the Ca2CuFeO3Se (100) surface (space group P4/nmm, No. 129) (3.8 Å film) was studied in DFT (PBEsol), where its average distance from each atom to its closest neighbor equals 2.090 Å, its distance between the top and bottom atomic planes of the slab equals 4.149 Å and its shortest interatomic distance equals 1.860 Å. NiPt7Al4 (space group Pm) was studied in DFT (r2SCAN), where its bulk elastic modulus equals 219 GPa.